[HISS] Ti₂RuNi₂Al₅ intermetallic (P4/mmm): theoretical VBM–CBM gap = 0.00 eV
[vdW-DF-cx] zirconium niobium tungsten nitride (ZrNbW₂N₄) (P-6m2), (11-20) face, 5.9 Å film: theoretical VBM–CBM gap = 0.00 eV
[HISS] GaAl3P2As2 (P3m1), (11-20) surface, 7.9 Å film: theoretical VBM–CBM gap = 2.67 eV
[HLE17] CdPb₃SSe₃ (Imm2), 2D sheet, 2 layers: theoretical VBM–CBM gap = 1.51 eV
[OFR2] Hf₃WSc₂YN₈ (C2/m): theoretical VBM–CBM gap = 0.00 eV
[hybrid DFT (HSE06)] Ba₄Sr₄Ca₅ intermetallic (I4/m), (100) face, 7.4 Å film: theoretical VBM–CBM gap = 0.00 eV
[hybrid DFT (HSE06)] MgZr₂Pt intermetallic, thin (110)-oriented layer, about 12 Å thick: theoretical VBM–CBM gap = 0.00 eV
[DFT-LDA] LaYAgAl intermetallic (P4mm): theoretical VBM–CBM gap = 0.00 eV
[hybrid DFT (HSE06)] calcium lanthanum phosphide (CaLa₂P) (R-3m), (11-20) face, 8.0 Å film: theoretical VBM–CBM gap = 0.00 eV
[AM05] Zr2Ge (I4/mcm): theoretical VBM–CBM gap = 0.00 eV
[sX-LDA] ordered Mg₀.₆Cd₀.₂Zn₀.₂S₀.₆Se₀.₄ (Cm): theoretical VBM–CBM gap = 2.71 eV
[hybrid DFT (HSE06)] ordered Ba₂Si₀.₅Ge₀.₅(11-20) surface (R-3m), 5.5 Å film: theoretical VBM–CBM gap = 0.43 eV
[B3PW91] Ba2La2CoTe2O12 (R-3): theoretical VBM–CBM gap = 4.30 eV
[M06-SX] Sc₂SiSe (R-3m): theoretical VBM–CBM gap = 0.00 eV
[DFT-LDA] Ba3Au4 (Immm), (100) surface, 10.9 Å film: theoretical VBM–CBM gap = 0.00 eV
[HSE12] Ag₂Zn₈Ga intermetallic (C2/m): theoretical VBM–CBM gap = 0.00 eV
[HISS+SOC] tantalum vanadium molybdenum carbide (TaVMoC₂) (R3m), (11-20) face, 9.1 Å film: theoretical VBM–CBM gap = 0.00 eV
[hybrid DFT (HSE06)] potassium cadmium tin sulfide (K₂CdSnS₄) (I-4), (100) face, 18.1 Å film: theoretical VBM–CBM gap = 2.89 eV [measured: bulk K2CdSnS4 (monoclinic): band gap 2.2 eV]
[DFT-LDA] ordered Si₀.₅Ge₀.₂₅Sn₀.₂₅(100) surface (Ama2), 10.0 Å film, hydrogen-capped: theoretical VBM–CBM gap = 0.83 eV
[HSE03] NbPd2 (Immm), (010) surface, 7.8 Å film: theoretical VBM–CBM gap = 0.00 eV
[HISS] tantalum tin oxide (Ta₂SnO₆) (C2/m), (010) face, 7.7 Å film: theoretical VBM–CBM gap = 4.06 eV
[B3LYP] ordered MgSe₀.₁₂₅Te₀.₈₇₅ (Pmm2): theoretical VBM–CBM gap = 3.38 eV
[DFT (PBEsol)] La3Ag3Ga6AlIn2 (F222): theoretical VBM–CBM gap = 0.00 eV
[HSE12s] TaPt intermetallic (P4/nmm), (110) face, 9.4 Å film: theoretical VBM–CBM gap = 0.00 eV [measured: bulk TaPt (phase not stated): band gap 0 eV (a metal, no gap)]
[hybrid DFT (HSE06)] niobium gold aluminum carbide (Nb₄AuAlC₂) (P-6m2), (11-20) face, 7.8 Å film: theoretical VBM–CBM gap = 0.00 eV
[hybrid DFT (HSE06)] NbAlC (P4/nmm), (110) surface, 6.6 Å film: theoretical VBM–CBM gap = 0.00 eV
[DFT-LDA] Pb2HgO2Cl2 (C2/m), sheet, 1 layer: theoretical VBM–CBM gap = 2.82 eV
[hybrid DFT (HSE06)] rubidium copper carbide (RbCuC₂) (P4/mmm), (110) face, 9.5 Å film: theoretical VBM–CBM gap = 3.13 eV
[hybrid DFT (HSE06)] cobalt titanium germanide (CoTi₂Ge₂) (P4/mbm), (100) face, 6.1 Å film: theoretical VBM–CBM gap = 0.00 eV
[hybrid DFT (HSE06)] Pu₂Ni₂Sn intermetallic (P4/mbm), (100) face, 10.5 Å film (remark: not the ground state): theoretical VBM–CBM gap = 0.00 eV
[hybrid DFT (HSE06)] ordered In₀.₂₅Al₀.₇₅As₀.₅P₀.₅ (Pmm2): theoretical VBM–CBM gap = 2.00 eV
[HISS] platinum bismuth selenide (PtBi₂Se) (R-3m): theoretical VBM–CBM gap = 0.00 eV